Rh (rhodium metal) (space group Fm-3m), kink in the B step (close-packed, with a triangular microfacet) on the (111) surface, modeled as a stepped and kinked (13 15 7) surface, not reconstructed, inter-kink distance = 9.3 Å, terrace width = 7.7 Å
functional: r2SCAN+rVV10 on rescaled PBEsol geometries
remark: this method missed its lab check; run without spin, though a magnetic state lies lower
formation energy per kink: 283 meV
estimated mean separation of thermally excited kinks (25 °C, independent-kink approximation): 8100 nm
estimated mean separation of thermally excited kinks (200 °C, independent-kink approximation): 140 nm
estimated mean separation of thermally excited kinks (400 °C, independent-kink approximation): 18 nm

Cu (copper) (space group Fm-3m), kink in the step along [1-10] on the (110) surface, modeled as a stepped and kinked (15 17 -3) surface, not reconstructed, inter-kink distance = 7.6 Å, terrace width = 9.5 Å
functional: RPBE on rescaled PBEsol geometries
remark: the same calculation in r2SCAN+rVV10 missed its lab check; not converged with the slab's thickness or the k-mesh
formation energy per kink: 139 meV
estimated mean separation of thermally excited kinks (25 °C, independent-kink approximation): 29 nm
estimated mean separation of thermally excited kinks (200 °C, independent-kink approximation): 4.1 nm
estimated mean separation of thermally excited kinks (400 °C, independent-kink approximation): 1.6 nm

W (space group Im-3m), kink in the step along [001] on the (110) surface, unreconstructed, from the vicinal (10 5 -1) surface with kinks 7.9 Å apart and terraces 6.7 Å wide
functional: GGA-PBEsol
remark: the same calculation in r2SCAN+rVV10 missed its lab check; negative in at least one functional, perhaps from numerical error or the kinks' interaction
formation energy per kink: -31 meV

Ag (silver) (space group Fm-3m), kink in the step along [011] on the (100) surface, modeled as a stepped and kinked (29 -5 3) surface, not reconstructed, inter-kink distance = 11.5 Å, terrace width = 10.4 Å
functional: RPBE on rescaled PBEsol geometries
remark: the same calculation in r2SCAN+rVV10 missed its lab check; not converged with the slab's thickness or the k-mesh
formation energy per kink: 91 meV
estimated mean separation of thermally excited kinks (25 °C, independent-kink approximation): 5.2 nm
estimated mean separation of thermally excited kinks (200 °C, independent-kink approximation): 1.6 nm
estimated mean separation of thermally excited kinks (400 °C, independent-kink approximation): 0.97 nm